Simulation summary

At the HSE06-D3(BJ)//r²SCAN+rVV10 level, HfCl4 adsorbed on a full inhibitor layer of benzotriazole (bound by benzotriazole + OH* → C6H4N3* + H2O; 2.1 per nm²), less one molecule per cell, on amorphous SiO2 with 4.1 OH per nm² (1.45 nm² cell) (remark: not checked against measurements; one patch of a glass that a learned potential made; the reference layer relaxed to a lower form; the slab has a lower form) shows a molecular ΔE_ads (negative for binding) of -1.42 eV.

At the optB88-vdW//r²SCAN+rVV10 level, tetrakis(ethylmethylamido)hafnium adsorbed on a full inhibitor layer of trimethoxy(propyl)silane (bound by Si(nPr)(OMe)3 + H* → SiC5H13O2* + CH4O; 2.5 per nm²) on a-HfO₂ with a surface OH coverage of 6.7 per nm² (1.19 nm² cell) (remark: not checked against measurements; one patch of a glass that a learned potential made) shows a molecular ΔE_ads (negative for binding) of -1.06 eV.

At the r²SCAN+rVV10 level, MoCl5 adsorbed on a full inhibitor layer of aniline (bound by aniline → C6H6N* + ½ H2; 2.0 per nm²) on clean tungsten (110) surface (1.48 nm² cell) (remark: not checked against measurements) shows a molecular ΔE_ads (negative for binding) of -4.12 eV.

According to ωB97M-V//r²SCAN+rVV10, (diethylamino)trimethylsilane adsorbed on a-Al₂O₃ with a surface OH coverage of 7.2 per nm² (1.11 nm² cell) (remark: not checked against measurements; one patch of a glass that a learned potential made; the slab has a lower form) has a molecular ΔE_ads (negative for binding) of -1.11 eV.